Calculations on the transition state of the gas-phase abstraction Rh(EtCp)(cod) + H → Rh(cyclo[CH2CH2CHCHCH2CHCHCH])(EtCp) + H2 (doublet path; cod: 1,5-cyclooctadiene) with ωB97X-D3(BJ) yield an imaginary frequency magnitude of 1330 1/cm, a Hirshfeld charge of the first reactant fragment of 0.05 e and an α minus β electron population on the first reactant's atoms of 0.52.
Calculations on substitutional N on an O site with added F near the amorphous HfO2/amorphous In2O3 interface (depth in a-In2O3 = 5.5 Å, relative to interface 1) with r²SCAN (remark: one site in one model; shallow levels aren't counted; includes a wider rearrangement of the stack; its depth differs with its charge) yield a lowest-formation-energy charge state across the whole amorphous In2O3 band gap of 6 e.
With harmonic transition-state theory on optB88-vdW//rev-vdW-DF2, we obtain for Ir(acac)(CO)2(ads) → Ir(CO)2(ads) + acac(ads) on Ir(211) at a precoverage of 7.7 O nm⁻² (1.82 nm² cell, acac: acetylacetonate) (remark: the same calculation in rev-vdW-DF2 missed its lab check on clean surfaces' barriers; may be too fast, as any rise to the separated fragments isn't counted) a log10 of the reactive sticking probability at 300 °C, assuming no blocking by the layer of -1.1.
Calculations on a Ga atom (neighbours O at 1.98, 2.01, 2.03, 2.07 and 2.32 Å; H at 1.59 Å; nearest metal In at 3.20 Å; 1.59 Å from the defect) at interstitial H (charge -1; as H on metal; nearest metals Ga at 1.6 Å, Ga at 2.9 Å, In at 3.0 Å, Zn at 3.5 Å and Ga at 3.5 Å) in amorphous In-Ga-Zn-O (In:Ga:Zn = 3:2:1) with LAK ΔSCF on r2SCAN geometries (remark: not checked against measurements; a learned potential made the glass; usually not the lowest form at this charge; without the cell's charged background, about 0.2 eV higher per unit of positive charge) yield a gallium 2p core-level binding energy minus its mean value in the film without defects of -0.39 eV.
With r2SCAN molecular dynamics, we obtain for the recoil ejection of S from the surface of pristine Cu(111) after an uptake of 9.1 S atoms nm⁻² (sulfur at the very top of the slab, attached through 3 S–Cu bonds, recoiling perpendicularly outward, 0 K, 0.66 nm² cell) (remark: this method missed its lab check on differences between elements' cohesive energies; from the kinematics of one elastic head-on hit from behind, so not a sputtering threshold) a minimum incident He ion energy to reach the recoil threshold of 17.0 eV, a minimum incident Ne ion energy to reach the recoil threshold of 7.07 eV, a minimum incident Ar ion energy to reach the recoil threshold of 6.79 eV, a minimum incident Kr ion energy to reach the recoil threshold of 8.37 eV, a minimum incident Xe ion energy to reach the recoil threshold of 10.6 eV and a threshold electron energy for knock-on ejection of 90.0 keV.
Calculations on an ordered monolayer of the alcohol C8H18O (R-OH → RO* + H*, R = octyl, H* on a surface anion) on bare β-Ga2O3(010) (1.46 molecules per nm², 1 per cell) with rev-vdW-DF2 (remark: this kind of calculation missed its lab check; includes a rearrangement of the surface) yield a monolayer thickness (top atom of the uncoated surface to top atom of the molecules, excluding H) of 3.8 Å.
Calculations on the reaction O-H* + Sn(tBu)(NMe2)3 → O-Sn(tBu)(NMe2)2* + HNMe2 (first ligand exchange) on hydroxylated α-Al2O3(0001) (15.3 bridging OH nm⁻²) (1.37 nm² supercell) with rev-vdW-DF2//r2SCAN+rVV10 (remark: not checked against measurements; other bonds change too) yield a ΔE_rxn (separated reactants → separated products) of -1.05 eV.
Calculations on 2H-phase MoS2 (P63/mmc) with 2.08% Si-for-S substitution (dopant concentration 7.7×10²⁰ cm⁻³) (layered bulk, neutral dopants in a periodic supercell, undoped r2SCAN+rVV10 lattice parameters, without SOC) with LAK on r2SCAN+rVV10 geometries (remark: not checked against measurements) yield a ΔE_CBM (doped minus undoped, host cores aligned) of 0.015 eV, a retained spectral weight at the conduction band minimum (CBM) of 95 % and a Si contribution to the conduction band minimum of 0.1 %.
With r2SCAN molecular dynamics, we obtain for the recoil ejection of HfCl from the surface of rearranged form of bare monoclinic HfO2(001), then modified (added HCl: 5.7 per nm²) (outward-normal kick to HfCl (5× Hf-O, 1× Hf-Cl surface bonds, Hf at −2.21 Å relative to the highest atom), 1.06 nm² cell area, 0 K, one trajectory, 15.44 eV recoil, fragment comprising the kicked atoms and ligands that remained bound to them, less any that dissociated) (remark: may be off, as the trajectory didn't conserve energy well) a F_restore on the departing fragment, t = 14.8 fs of 5.93 eV/Å, a F_restore on the departing fragment, t = 29.8 fs of 4.82 eV/Å, a F_restore on the departing fragment, t = 46.3 fs of 4.17 eV/Å, a F_restore on the departing fragment, t = 65.8 fs of 4.76 eV/Å, a F_restore on the departing fragment, t = 89.49 fs of 3.49 eV/Å and a F_restore on the departing fragment, t = 117.97 fs of 4.11 eV/Å.
Calculations on (111) cleavage through a layer of substitutional W on Co sites in CoSi2 (cobalt disilicide) in Fm-3m (CaF2-type structure, W areal density 2.05 nm⁻² or 1 per 4 in-plane primitive cells, neutral supercell, cut between layers spaced 1.53 Å, Si outermost on both faces) with r2SCAN+rVV10 on r2SCAN geometries (remark: not checked against measurements) yield a change in relaxed ideal work of fracture per W atom (energy at the new surface minus that in the bulk, negative if embrittling) of -0.89 eV, a relative shift of the relaxed separation work from the pure-crystal value of -7.6 % and a Griffith work of fracture after relaxation (both fracture surfaces together) of 3.55 J/m².
With HSE06, we obtain for F on O's site next to Si on Hf's site in HfZrO4 in Pc (polar orthorhombic phase, Hf and Zr in alternate (001) planes, charge 0, spin 1/2, on the O site with 2 Hf and 1 Zr at a mean 2.11 Å, about C1 symmetry, nucleus: O with 1 Si at 1.72 Å, 2 Zr at 2.28 to 2.30 Å and 1 Hf at 2.34 Å, 1.72 Å from the atom with the most spin) (remark: this charge is never the stable one) an isotropic part of the ¹⁷O hyperfine tensor of -59.2 MHz, an axial component of the ¹⁷O hyperfine tensor, (A∥ − A_iso)/2 of -7.94 MHz, an e²qQ/h for ¹⁷O of -2.95 MHz, an asymmetry parameter η of 0.64, an atomic spin population (Voronoi partitioning) of 0.053 electrons and a s contribution to the site's PAW-sphere spin magnetisation of 0.007 electrons.
Calculations on the etch step (*Ge)3GeBr + H2O(g) → (*Ge)3Ge(OH) + HBr(g) (H2O replacing Br) on Ge(111) with one Br bonded to every outermost Ge atom (1.25 nm² surface cell) with transition-state theory on ωB97M-V//r2SCAN+rVV10 (remark: r2SCAN+rVV10 missed its lab check on barriers) yield a log10 r (r in s⁻¹ per free site) from the gas phase at 1 Torr, 25 °C of -19.5, a log10 r (r in s⁻¹ per free site) from the gas phase at 1 Torr, 250 °C of -10.7, a log10 r (r in s⁻¹ per free site) from the gas phase at 1 Torr, 600 °C of -5.9 and a common logarithm of the elementary-step rate constant in s⁻¹ at 25 °C, referenced to the adsorbed state of -12.6.
With PBEsol ΔSCF on r2SCAN+rVV10 geometries, we obtain for a surface Si atom (bonded to O and 2 C; 1.4 Å below the adsorbate-free surface's top heavy atom) beside reacted atomic H (turned into CH4 (with CH3 from the slab, with no bond to the surface)) on low-cristobalite SiO2 (101) facet carrying trimethylsilyloxy groups at 2.4/nm² and OH at 2.4/nm² (adsorption density 0.61 nm⁻²) (remark: its lab check passed, but had no case like this; one of several forms of this termination; other products may be lower) a Si 2p3/2 BE (vs. E_vac of the adsorbate-free surface, one-point calibration to experiment) of 106.06 eV and a Si 2p3/2 binding energy shift relative to the substrate peak of -1.52 eV.
Calculations on Al on Ta's site in a stack of amorphous Ta2O5 between TiN(001) electrodes with 5.2 more O per nm² (mixed N/O site (1 N, 6 O), 2.8 Å from the electrode's outermost plane at interface 1, 8.6×10¹³ cm⁻²) with LAK (remark: one site in one model; includes a wider rearrangement of the stack; only its sign was checked against measurements) yield a shift of the metal/oxide barrier for electrons (positive toward higher effective work function) of 0.00 eV.
Calculations on Hg_Si in 4H-carborundum (4H polytype, charge 0, spin 1, on the hexagonal site of Si, about Cs symmetry, nucleus: Si with 4 C at 1.86 to 1.89 Å, 3.8 Å from the atom with the most spin, mean of 2 alike) with HSE06 (remark: rough, as it's sensitive to the k-mesh; the isotropic part lacks core polarization) yield a ²⁹Si HFC Axx (principal value of smallest magnitude) of 11.0 MHz, an intermediate-magnitude principal value of the ²⁹Si hyperfine tensor of 12.8 MHz and a largest-magnitude principal value of the ²⁹Si hyperfine tensor of 13.2 MHz.
Calculations on an O atom (in C3H8AlO2; bonded to C and Al; accepting an H bond from O) of the adsorbed product of the step O-AlMe(OiPr)* + H2O → O-Al(OH)(OiPr)* + CH4 (earlier: AlMe2(OiPr) monomer binds at O-H and loses Me as CH4) on a-Ta2O5 (4.7 OH/nm²) (adsorption density 0.79 nm⁻²) with HSE06 ΔSCF on r2SCAN+rVV10 geometries (remark: not checked against measurements; one small patch, and a learned potential made the glass; the surface is metastable, as it has a lower form; the product may have lower forms) yield a chemical shift ΔEb of the O 1s photoelectron line, taking O attached to C and Al in gas-phase AlMe₂(OiPr) as zero of -1.04 eV.
Calculations on Cd migration by the vacancy mechanism in IrSi in Pnma (on Si's site, paired with a vacancy of Si, axes b < a < c) with PBEsol on r2SCAN geometries (remark: not checked against measurements) yield a binding energy of the solute–vacancy pair (positive values mean binding) of 0.37 eV.
Calculations on P_i in MgZn3Se4 in P-43m (chemically ordered alloy, elemental reservoirs (Δμi = 0 for all species)) with r2SCAN with HSE06 band edges (remark: a lower state may be missing; not checked against measurements) yield a defect formation enthalpy with the Fermi energy at midgap of 2.96 eV and a ground-state defect charge for EF − EV = Eg/2 of 1 e.
Calculations on Mn_In in bixbyite diindium trioxide (In site type: 6 × O at mean 2.19 Å, spin polarization 3 μB at q = +1 and 4 μB at q = 0, metastable minimum used for q = +1) with HSE06 yield a mass-weighted structural difference ΔQ = (Σ mi ΔR_i²)^½ between charge states +1 and 0 of 2.50 amu^½ Å and a max. atomic displacement, +1/0 of 0.30 Å.
Calculations on the reaction Ru(dmpd)2* → Ru(dmpd)* + dmpd* on Ru(0001) precovered with 5.0 H per nm² (1.59 nm² cell, dmpd: 2,4-dimethylpentadienyl) with optB88-vdW//rev-vdW-DF2 (remark: the same calculation in rev-vdW-DF2 missed its lab check on clean surfaces' barriers; the barrier may be far too high, as the path may not begin at the reactant's lowest pose; the search may have missed a lower arrangement of the layer; any barrier to entering the layer is left out; DFT didn't follow the whole path; the saddle is mainly another motion than the bond's breaking) yield an ETS − E(gas-phase reactant) of -0.48 eV.
With r2SCAN ΔSCF on r2SCAN+rVV10 geometries, we obtain for an F atom (bonded to C; one of 3 alike) of intact adsorbed CF3COOH on bare Co(0001) (coverage 1.19 per nm²) (remark: its lab check passed, but had no case like this) a F 1s binding energy (referenced to the Fermi level, calibrated to one measured line) of 687.51 eV.
Calculations on an O atom (bonded to 2 In, 1 Ga and 1 Zn; 2.93 Å from the defect) at an O vacancy with one H 3.0 Å away (charge -1; as H on metal; the missing O was bonded to 2 In and 1 Zn; the metals nearest to the vacant site are In at 1.4 Å, In at 2.4 Å, Zn at 2.6 Å, Ga at 3.1 Å and In at 3.7 Å) in low-density amorphous InGaZnO4 (4.75 g/cm³) with r²SCAN (remark: such values missed their lab check; a learned potential made the glass; metals trap two of the electrons, and in HSE06 such forms are almost never as stable as charge +1) yield a ¹⁷O QCC (C_Q) of 3.25 MHz and an electric field gradient asymmetry parameter of 0.65.
Calculations on the SiHI2–H bond-breaking step SiH2I2* → SiHI2* + H* on Si-terminated t-MoSi2(112) with 4.0 N(CH3)2 nm⁻² preadsorbed (surface cell area 1.24 nm²) with r2SCAN+rVV10//rev-vdW-DF2 (remark: the same calculation in rev-vdW-DF2 missed its lab check on clean surfaces' barriers; the surface itself rearranges) yield a transition-state energy relative to the separately adsorbed products of 1.13 eV.
With PBEsol ΔSCF on r2SCAN+rVV10 geometries, we obtain for a Mo atom (in ClMoO2; bonded to 2 O and Cl, and to Si of the surface) of reacted MoO2Cl2 (split into ClMoO2 (on Si) and Cl (on Si)) on pristine p(2×2)-reconstructed Si(100) with buckled dimers (adsorption density 0.85 nm⁻²) (remark: not checked against measurements; other products may be lower; less sure, as electrons probably drifted into a level that the hole pulls down; about the mean of a spin-split line; less sure for a transition metal in a compound) a Mo 3d5/2 binding energy shift with respect to Mo bound to 2 O and 2 Cl atoms in gaseous MoO2Cl2 of -5.01 eV.